ωB97M-V//r²SCAN+rVV10 run on hydrogen-covered silicon (111) surface, reaction SiH3CH3(g) + H* → SiH2CH3* + H2(g) (exchange with a surface group; the two bonds swap partners) at a surface Si atom, surface supercell of 1.15 nm² (remark: not checked against measurements) finished: forward reaction barrier from the adsorbed state = 2.72 eV, ΔE‡ measured from the infinitely separated reactants = 2.50 eV, energy barrier of the reverse surface reaction, from adsorbed products = 2.71 eV, Ea,overall incl. desorption (largest energy increase from any state to a later one) = 2.72 eV